Calculated properties

Compound; Space group; Case; Functional; Remark; Surface energy per unit area [J m⁻²]
Cd2SSe; I41/amd; (110) surface, 7.8 Å film; optB86b-vdW; doubtful: it includes the strain energy of another functional's geometry; 0.69